bare (0001) face of ruthenium, reaction HfCp(NMe2)3 → Hf(C5H5)(NMe2)2* + NMe2* (HfCp(NMe2)3 = (cyclopentadienyl)tris(dimethylamido)hafnium) at a full inhibitor layer of butanal (bound by butanal → C4H7O* + ½ H2; 3.8 per nm²), less one molecule per cell,, 1.57 nm² cell, gas at 10 Pa
functional: transition-state theory on optB88-vdW//r2SCAN+rVV10
remark: not checked against measurements; from a constrained structure, not a true saddle; the inhibitors move aside, over an unknown barrier; the product can fall back, so it assumes a further step that takes 1 s; the top may be a constrained point on the way into the layer; with estimated vibrations
log10 of the net rate per site in s⁻¹, ignoring competing reactions (150 °C): -6.1
log10 of the net rate per site in s⁻¹, ignoring competing reactions (250 °C): -7.0
log10 of the net rate per site in s⁻¹, ignoring competing reactions (350 °C): -9.1

a-SiO<sub>2</sub> slab with 4.1 surface OH per nm², reaction O-H* + Ru(chd)(CO)3 → O-Ru(CO)3(chd·H)* (Ru(chd)(CO)3 = tricarbonyl(1,3-cyclohexadiene)ruthenium) at a full inhibitor layer of (dimethylamino)trimethylsilane (bound by SiMe3(NMe2) + H* → SiC3H9* + C2H7N; 2.8 per nm²), 1.45 nm² cell, gas at 10 Pa
functional: transition-state theory on ωB97M-V//r2SCAN+rVV10
remark: not checked against measurements; from a constrained structure, not a true saddle; one patch of a glass that a learned potential made; the final products' energy is unknown; the slab has a lower form; with estimated vibrations
log10 of the net rate per site in s⁻¹, ignoring competing reactions (150 °C): -50.7
log10 of the net rate per site in s⁻¹, ignoring competing reactions (250 °C): -41.3
log10 of the net rate per site in s⁻¹, ignoring competing reactions (350 °C): -34.9

a-Al<sub>2</sub>O<sub>3</sub> slab with 7.2 surface OH per nm², reaction [C5H7O2]* + MoCp2H2 → H* + [C5H7O2]MoH(C5H5)2 (MoCp2H2 = bis(cyclopentadienyl)dihydridomolybdenum) at a full inhibitor layer of acetylacetone (enol) (bound by Hacac + OH* → C5H7O2* + H2O; 3.6 per nm²), 1.11 nm² cell, gas at 10 Pa
functional: transition-state theory on HSE06-D3(BJ)//r2SCAN+rVV10
remark: not checked against measurements; from a constrained structure, not a true saddle; one patch of a glass that a learned potential made; the final products' energy is unknown; the slab has a lower form; with estimated vibrations
log10 of the net rate per site in s⁻¹, ignoring competing reactions (150 °C): -100.4
log10 of the net rate per site in s⁻¹, ignoring competing reactions (250 °C): -81.4
log10 of the net rate per site in s⁻¹, ignoring competing reactions (350 °C): -68.4

bare (110) face of tungsten, reaction [C5H4N]* + Mo(CO)6 → [C5H4N]Mo(CO)5* + CO at a full inhibitor layer of pyridine (bound by pyridine → C5H4N* + ½ H2; 4.7 per nm²), less one molecule per cell,, 1.48 nm² cell, gas at 10 Pa
functional: transition-state theory on optB88-vdW//r2SCAN+rVV10
remark: not checked against measurements; from a constrained structure, not a true saddle; other bonds change too; the top may be a constrained point on the way into the layer; with estimated vibrations
log10 of the net rate per site in s⁻¹, ignoring competing reactions (150 °C): -12.2
log10 of the net rate per site in s⁻¹, ignoring competing reactions (250 °C): -10.3
log10 of the net rate per site in s⁻¹, ignoring competing reactions (350 °C): -9.0

a-TiO<sub>2</sub> slab with 4.1 surface OH per nm², reaction O-H* + MoCl5 → O-MoCl4* + HCl at a full inhibitor layer of acetylacetone (enol) (bound by Hacac + OH* → C5H7O2* + H2O; 2.0 per nm²), less one molecule per cell,, 1.46 nm² cell, gas at 10 Pa
functional: transition-state theory on r2SCAN+rVV10
remark: not checked against measurements; one patch of a glass that a learned potential made; with estimated vibrations
log10 of the net rate per site in s⁻¹, ignoring competing reactions (250 °C): 4.1
log10 of the net rate per site in s⁻¹, ignoring competing reactions (400 °C): 4.1
log10 of the net rate per site in s⁻¹, ignoring competing reactions (550 °C): 4.0

amorphous HfO2 with 6.7 OH per nm², reaction O-H* + HfCp(OMe)3 → O-Hf(C5H5)(OMe)2* + MeOH (HfCp(OMe)3 = (cyclopentadienyl)trimethoxohafnium) at a full inhibitor layer of bis(dimethylamino)dimethylsilane (bound by SiMe2(NMe2)2 + H* → SiC4H12N* + C2H7N; 1.7 per nm²), 1.19 nm² cell, gas at 10 Pa
functional: transition-state theory on rev-vdW-DF2//r2SCAN+rVV10
remark: not checked against measurements; from a constrained structure, not a true saddle; includes a rearrangement of the surface; one patch of a glass that a learned potential made; the top may be a constrained point on the way into the layer; with estimated vibrations
log10 of the net rate per site in s⁻¹, ignoring competing reactions (150 °C): -11.0
log10 of the net rate per site in s⁻¹, ignoring competing reactions (250 °C): -10.4
log10 of the net rate per site in s⁻¹, ignoring competing reactions (350 °C): -9.9

a-Si<sub>3</sub>N<sub>4</sub> with an areal density of 4.3 per nm² for NH<sub>2</sub> and 4.3 per nm² for NH, reaction tBuCOOH → O2CtBu* + H* (by O-H scission, opening one of the surface's Si-N bonds; tBuCOOH = pivalic acid), 1.16 nm² cell, gas at 10 Pa
functional: transition-state theory on ωB97M-V//r2SCAN+rVV10
remark: r2SCAN+rVV10 missed its lab check on sticking probabilities; its edge-sharing tetrahedra may be unusually reactive; one patch of a glass that a learned potential made; the product can fall back, so it assumes a further step that takes 1 s; the slab has a lower form
log10 of the net rate per site in s⁻¹, ignoring competing reactions (150 °C): 2.4
log10 of the net rate per site in s⁻¹, ignoring competing reactions (250 °C): -0.6
log10 of the net rate per site in s⁻¹, ignoring competing reactions (350 °C): -2.7
log10 of the net rate per site in s⁻¹, ignoring competing reactions (450 °C): -4.2

bare Mo(110), reaction Mo(PhEt)2 → C16H19Mo* + H* (by C-H scission; Mo(PhEt)2 = bis(ethylbenzene)molybdenum) at a full inhibitor layer of ethanol (bound by EtOH → C2H5O* + ½ H2; 5.9 per nm²), less one molecule per cell,, 1.54 nm² cell, gas at 10 Pa
functional: transition-state theory on optB88-vdW//r2SCAN+rVV10
remark: not checked against measurements; an unconfirmed saddle; assumes that the H is carried off; the inhibitors move aside, over an unknown barrier; the reference layer relaxed to a lower form; with estimated vibrations
log10 of the net rate per site in s⁻¹, ignoring competing reactions (150 °C): -2.9
log10 of the net rate per site in s⁻¹, ignoring competing reactions (250 °C): -2.8
log10 of the net rate per site in s⁻¹, ignoring competing reactions (350 °C): -2.6

Cu<sub>2</sub>O(100) with a bridging OH density of 5.6 nm⁻², as a model of the native oxide on Cu, reaction Ru(tmm)(CO)3 → Ru(tmm)(CO)2* + CO (Ru(tmm)(CO)3 = tricarbonyl(trimethylenemethane)ruthenium) at a full inhibitor layer of aniline (bound by aniline + OH* → C6H6N* + H2O; 4.2 per nm²), less one molecule per cell,, 1.43 nm² cell, gas at 10 Pa
functional: transition-state theory on r2SCAN+rVV10
remark: not checked against measurements; from a constrained structure, not a true saddle; with estimated vibrations
log10 of the net rate per site in s⁻¹, ignoring competing reactions (150 °C): -15.0
log10 of the net rate per site in s⁻¹, ignoring competing reactions (250 °C): -12.0
log10 of the net rate per site in s⁻¹, ignoring competing reactions (350 °C): -10.1

clean TiN(100) surface, reaction MoCl5 → MoCl5* (between the inhibitors) at a full inhibitor layer of methanethiol (bound by MeSH → CH3S* + ½ H2; 6.2 per nm²), less one molecule per cell,, 1.78 nm² cell, gas at 10 Pa
functional: transition-state theory on optB88-vdW//r2SCAN+rVV10
remark: not checked against measurements; from a constrained structure, not a true saddle; its electronic state is in doubt; the adsorbed precursor is ionized, so this holds only at about one per cell; the product can fall back, so it assumes a further step that takes 1 s; the top may be a constrained point on the way into the layer; with estimated vibrations
log10 of the net rate per site in s⁻¹, ignoring competing reactions (250 °C): 3.7
log10 of the net rate per site in s⁻¹, ignoring competing reactions (400 °C): -0.2
log10 of the net rate per site in s⁻¹, ignoring competing reactions (550 °C): -2.9

bare (111) face of copper, reaction Ru(EtCp)2 → C14H17Ru* + H* (by C-H scission; Ru(EtCp)2 = bis(ethylcyclopentadienyl)ruthenium) at a full inhibitor layer of iodoethane (bound by EtI → C2H5* + I*; 2.7 per nm²), 1.48 nm² cell, gas at 10 Pa
functional: transition-state theory on rev-vdW-DF2//r2SCAN+rVV10
remark: not checked against measurements; assumes that the H is carried off; with estimated vibrations
log10 of the net rate per site in s⁻¹, ignoring competing reactions (150 °C): -14.0
log10 of the net rate per site in s⁻¹, ignoring competing reactions (250 °C): -11.5
log10 of the net rate per site in s⁻¹, ignoring competing reactions (350 °C): -9.7